Task: estimate the DFT (r2SCAN) result for CsLiAu2Te2 (Cccm, No. 66).
Answer: calculated density 6.69 g/cm³, formation energy ΔEcp relative to the most competing phases 12 meV atom⁻¹ and cohesive energy 3.00 eV/atom